DFT results

Calculations on a neutral C<sub>i</sub> center in trigonal BaInGe [#156] (27-atom simulation cell) with DFT-r2SCAN yield a maximum host-atom displacement of 1.902 angstrom.
Calculations on Co2ZrSi2 [I4/mmm] with TM yield an electronic density of states near the Fermi level (within about 0.4 eV) of 0.519 states/eV per atom.